Simulation summary

| compound | space group | system | method | remark | result |
|---|---|---|---|---|---|
| Ta₃Os | Pm-3n, cubic | +0.75% uniaxial strain along [110] | GGA-PBEsol | - | DOS near EF (about ±0.2 eV) 0.581 states/eV per atom; ΔE vs. the undeformed cell 0.763 meV/atom; axial stress under uniaxial loading (tensile positive) 1.963 GPa |
| Er2SbSe | R-3m | - | GGA-PBEsol | - | DOS near EF (about ±0.2 eV) 3.864 states/eV per atom; average electron speed at the Fermi level 0.403 10⁵ m/s; spin polarization near EF -96.78 %; largest atomic spin magnetic moment 2.495 μB |
| Ca₃LaTe₄ | Cmmm, orthorhombic | - | vdW-DF2 | - | DOS near EF (about ±0.2 eV) 0.354 states/eV per atom |
| Hf6NO | R-3 | - | GGA-PBEsol | - | DOS near EF (about ±0.2 eV) 0.505 states/eV per atom; Voigt–Reuss–Hill shear modulus 85.86 GPa; Young's modulus (Voigt–Reuss–Hill average) 218.3 GPa; single-crystal elastic constant C11 266.7 GPa; single-crystal elastic constant C12 106.8 GPa; single-crystal elastic constant C13 105.7 GPa |
| FePt₂Pd₆ | C2/m, monoclinic | - | GGA-PBEsol | - | DOS near EF (about ±0.2 eV) 1.112 states/eV per atom; spin polarization near EF -7.80 %; largest atomic spin magnetic moment 3.340 μB |
| NiAs-type AuSn | - | +2% biaxial strain in the (0001) plane | MVS | - | DOS near EF (about ±0.2 eV) 0.323 states/eV per atom; average electron speed at the Fermi level 12.22 10⁵ m/s |
| ScAuSn₅ | P4/mmm, tetragonal | on the lattice of ScAuIn5 | HSE06 | doubtful | DOS near EF (about ±0.2 eV) 0.518 states/eV per atom |
| Ta5Nb4 | Fmmm | -2.25% uniaxial strain along [010] | OFR2 | - | DOS near EF (about ±0.2 eV) 1.401 states/eV per atom |